Simulation summary

compound	case	method	remark	result
the reaction Ru(PhEt)(chd)* → Ru(cyclo[C(CHCH3)CHCHCHCHCH])(chd)* + H* on Ru(0001) precovered with 5.0 O per nm²	1.59 nm² cell, PhEt: ethylbenzene, chd: 1,3-cyclohexadiene	harmonic transition-state theory on r2SCAN+rVV10//rev-vdW-DF2	the same calculation in rev-vdW-DF2 missed its lab check on clean surfaces' barriers; any barrier to entering the layer is left out; may be too fast, as any rise to the separated fragments isn't counted	base-10 logarithm of the reaction probability per incident gas molecule at 300 °C, if not blocked by the layer 0.0
an isolated pair of neutral Mg and As atoms	lowest electronic state found, the interaction energy over the bare nuclei's repulsion	scalar-relativistic r2SCAN	not checked against measurements	screening function at an interatomic distance of 1.8 Å 0.000838; screening function at an interatomic distance of 2 Å 0.000175; screening function at an interatomic distance of 2.2 Å -0.000142; screening function at an interatomic distance of 2.4 Å -0.000314